Computed values

With GGA-PBE, we obtain for LaAlO$_3$ (I4/mcm, no. 140) (+1% uniaxial strain along [001]) an energy relative to the unstrained cell of 0.835 meV/atom and a uniaxial stress, positive in tension of 2.426 GPa.
Calculations on Rh$_2$NiCu (Cm, no. 8) (+0.75% uniaxial strain along [100]) with PET-OMat-S (machine-learned potential) yield an energy relative to the unstrained cell of 0.343 meV/atom and a uniaxial stress, positive in tension of 1.147 GPa.
Calculations on Al$_2$PAs (R3m, no. 160) (-1% uniaxial strain along [1-100]) with PET-OMat-S (machine-learned potential) yield an energy relative to the unstrained cell of 0.799 meV/atom and a uniaxial stress, positive in tension of -1.140 GPa.
Calculations on WMoO$_6$ (Pm, no. 6) (+2.4% uniaxial strain along [010]) with rVV10 yield an energy relative to the unstrained cell of 5.483 meV/atom and a uniaxial stress, positive in tension of 5.814 GPa.
With vdW-DF2, we obtain for cubic SnP (-3% uniaxial strain along [001]) (remark: doubtful) an energy relative to the unstrained cell of 7.234 meV/atom.
With Tersoff (force field), we obtain for Ge7Si (R3) (+1.5% shear strain between [0001] and [1-100]) an energy relative to the unstrained cell of 0.561 meV/atom and a shear stress of 0.576 GPa.
Calculations on Hf$_2$ZrWC$_4$ (C2/m, no. 12) (-0.5% biaxial strain in the (100) plane) with SevenNet-l3i5 (machine-learned potential) yield an energy relative to the unstrained cell of 0.868 meV/atom and a mean in-plane stress, positive in tension of -2.309 GPa.
Calculations on WTi4C5 (R-3m) (-1.5% biaxial strain in the (0001) plane) with PET-OMat-S (machine-learned potential) yield an energy relative to the unstrained cell of 7.976 meV/atom and a mean in-plane stress, positive in tension of -8.507 GPa.
With PET-OMat-S (machine-learned potential), we obtain for InGaAl2N4 (P-42m) (-0.8% uniaxial strain along [001]) an energy relative to the unstrained cell of 0.332 meV/atom and a uniaxial stress, positive in tension of -1.135 GPa.
Calculations on LuZn$_3$PAs$_2$ (P$\bar{6}$m2, no. 187) (-1% uniaxial strain along [0001]) with PET-OMAD-S (machine-learned potential) yield an energy relative to the unstrained cell of 1.203 meV/atom and a uniaxial stress, positive in tension of -1.611 GPa.
With optB88-vdW, we obtain for Hf$_2$SSe$_3$ (P3m1, no. 156) (-1.5% biaxial strain in the (0001) plane, other dimensions held) an energy relative to the unstrained cell of 5.399 meV/atom and a mean in-plane stress, positive in tension of -2.399 GPa.
Calculations on RbKS$_3$ (Cmc2$_1$, no. 36) (+1.5% uniaxial strain along [001]) with LDA yield an energy relative to the unstrained cell of 0.408 meV/atom and a uniaxial stress, positive in tension of 0.346 GPa.
With GGA-PBE, we obtain for K$_4$SnS$_4$ (P$\bar{4}$3m, no. 215) (-0.75% biaxial strain in the (001) plane) an energy relative to the unstrained cell of 0.438 meV/atom and a mean in-plane stress, positive in tension of -0.255 GPa.
With TPSS, we obtain for a 2D sheet of AuBr (+6% uniaxial strain in its plane, at right angles to a shortest lattice vector, other dimensions held) an energy relative to the unstrained cell of 4.767 meV/atom and a uniaxial stress, positive in tension of 0.539 N/m.
With PET-OMAD-S (machine-learned potential), we obtain for Li2CdSiO4 (C2/m) (+2.4% biaxial strain in the (001) plane, other dimensions held) an energy relative to the unstrained cell of 8.141 meV/atom and a mean in-plane stress, positive in tension of 5.271 GPa.
With MACE-MPA-0 (machine-learned potential), we obtain for CdZn$_3$S$_4$ (P3m1, no. 156) (+0.8% uniaxial strain along [0001]) an energy relative to the unstrained cell of 0.446 meV/atom and a uniaxial stress, positive in tension of 0.830 GPa.
With PET-OMat-S (machine-learned potential), we obtain for NbMoCN (R3m, no. 160) (-3% biaxial strain in the (0001) plane) an energy relative to the unstrained cell of 29.80 meV/atom and a mean in-plane stress, positive in tension of -15.14 GPa.
Calculations on Hg$_2$SeTe (P$\bar{4}$m2, no. 115) (-3% uniaxial strain along [001]) with LDA yield an energy relative to the unstrained cell of 1.615 meV/atom and a uniaxial stress, positive in tension of -0.558 GPa.
Calculations on AgAl5Se8 (F-43m) (-4.5% biaxial strain in the (001) plane) with MACE-MPA-0+D3(BJ) (machine-learned potential) yield an energy relative to the unstrained cell of 14.64 meV/atom and a mean in-plane stress, positive in tension of -2.667 GPa.
Calculations on cubic BN (+2% biaxial strain in the (001) plane) with GGA-PBE yield an energy relative to the unstrained cell of 12.27 meV/atom and a mean in-plane stress, positive in tension of 16.33 GPa.
With MACE-MPA-0 (machine-learned potential), we obtain for NbTi3Si2Ge2 (Pmmm) (+0.75% shear strain between [001] and [010]) an energy relative to the unstrained cell of 0.045 meV/atom and a shear stress of 0.123 GPa.
With PET-OMAD-S (machine-learned potential), we obtain for Cu$_3$Ag$_3$Sn$_2$ (Pmm2, no. 25) (-1% biaxial strain in the (001) plane) an energy relative to the unstrained cell of 1.075 meV/atom and a mean in-plane stress, positive in tension of -1.337 GPa.
Calculations on GaAlN$_2$ (P3m1, no. 156) (+3% biaxial strain in the (0001) plane) with PBE+D3(BJ) (remark: doubtful: it includes the strain energy of another functional's geometry) yield an energy relative to the unstrained cell of 21.86 meV/atom.
With GGA-PBE, we obtain for InPS$_4$ (I$\bar{4}$, no. 82) (+2% uniaxial strain along [100]) an energy relative to the unstrained cell of 0.580 meV/atom and a uniaxial stress, positive in tension of 0.408 GPa.
Calculations on TiMoSi$_2$ (Pmm2, no. 25) (-0.75% biaxial strain in the (001) plane) with MACE-MPA-0 (machine-learned potential) (remark: doubtful: it relaxed to a cell whose proportions differ from the given one's by over 8%) yield an energy relative to the unstrained cell of 1.609 meV/atom and a mean in-plane stress, positive in tension of -2.408 GPa.
Calculations on TiPO4 (Cmcm) (-0.5% biaxial strain in the (010) plane) with GGA-PBEsol yield an energy relative to the unstrained cell of 0.551 meV/atom and a mean in-plane stress, positive in tension of -1.334 GPa.
Calculations on Nb$_5$N$_6$ (P6$_3$/mcm, no. 193) (+2.4% uniaxial strain along [11-20]) with GGA-PBEsol yield an energy relative to the unstrained cell of 8.132 meV/atom and a uniaxial stress, positive in tension of 10.01 GPa.
Calculations on hexagonal diamond Si (P63/mmc) (+2.4% uniaxial strain along [1-100]) with GGA-PBE yield an energy relative to the unstrained cell of 5.906 meV/atom and a uniaxial stress, positive in tension of 3.848 GPa.
Calculations on RuAs$_4$ (P2$_1$/c, no. 14) (-1% biaxial strain in the (100) plane) with GGA-PBE yield an energy relative to the unstrained cell of 2.332 meV/atom and a mean in-plane stress, positive in tension of -1.902 GPa.
Calculations on TiTaW (Imma, no. 74) (-3.6% uniaxial strain along [001], other dimensions held) with SevenNet-l3i5 (machine-learned potential) yield an energy relative to the unstrained cell of 18.17 meV/atom and a uniaxial stress, positive in tension of -9.865 GPa.
With PET-MAD-S 1.6 (machine-learned potential), we obtain for HfTiB$_2$ (Pmc2$_1$, no. 26) (-2% uniaxial strain along [100]) an energy relative to the unstrained cell of 6.309 meV/atom and a uniaxial stress, positive in tension of -8.619 GPa.
With GFN1-xTB (tight binding), we obtain for WSe$_3$ (P$\bar{4}$2$_1$m, no. 113) (-0.8% biaxial strain in the (001) plane) (remark: doubtful: it relaxed to a cell whose proportions differ from the given one's by over 8%) an energy relative to the unstrained cell of 0.177 meV/atom and a mean in-plane stress, positive in tension of -0.101 GPa.